* Ti₃MoGa₂ (space group P4/mmm, no. 123): mBEEF volume per atom 15.7 Å3/atom